Compound & Space group & Method & Mass-specific isochoric heat capacity at 298 K [J g⁻¹ K⁻¹] \\
\hline
Ca2Mg2CuP3 & P63/mmc & DFT (r2SCAN) & 0.631 \\